{"formula": "Cu5Co6Ga", "sg": "Cmmm", "xc": "vdW-DF-cx", "remark": "doubtful: it includes the strain energy of another functional's geometry", "formation energy [eV per atom]": 0.1}
{"formula": "C2H6Zn", "sg": "P21/c", "case": "at 3 GPa", "xc": "B3LYP", "calculated Eg^dir [eV]": 5.946}
{"formula": "Cd2In3MnS8", "sg": "R-3m", "xc": "r²SCAN", "net spin moment [μB/atom]": 0.3}
{"formula": "YAlTa2O8", "sg": "I-4", "xc": "MACE-MPA-0 (machine-learned potential)", "remark": "without LO-TO splitting", "maximum zone-center phonon frequency (no LO-TO splitting) [cm^-1]": 802}
{"formula": "Zr2Ti4GeAs2", "sg": "Amm2", "case": "+3% biaxial strain in the (001) plane, other dimensions held", "xc": "GGA-PBEsol", "strain energy [meV per atom]": 24.88, "average in-plane stress (tensile positive) [GPa]": 8.013}
{"formula": "V3Se4", "sg": "P-1", "case": "+0.75% uniaxial strain along [001]", "xc": "GGA-PBEsol", "net spin moment [μB/atom]": 0.0}
{"formula": "BaIrSnO6", "sg": "P312", "xc": "TM", "V/N [A^3/atom]": 16}
{"formula": "CuNi2In", "sg": "I-4m2", "xc": "SevenNet-l3i5 (machine-learned potential)", "V/N [A^3/atom]": 13}
{"formula": "Co3PtPd", "sg": "R3m", "case": "no spin", "xc": "r2SCAN+rVV10", "density of states within about 0.4 eV of the Fermi energy [states/eV per atom]": 2.093}
{"formula": "InAlO3", "sg": "R3c", "case": "-1% biaxial strain in the (0001) plane", "xc": "PET-MAD-S 1.6 (machine-learned potential)", "V/N [A^3/atom]": 10}
{"formula": "SrIn2CdCl6", "sg": "R3", "xc": "r²SCAN", "formation energy [eV per atom]": -1.6}
{"formula": "Hf3ZrPd4Ge4", "sg": "Pm", "case": "-0.5% biaxial strain in the (001) plane", "xc": "GGA-PBEsol", "strain energy [meV per atom]": 0.777, "average in-plane stress (tensile positive) [GPa]": -1.516}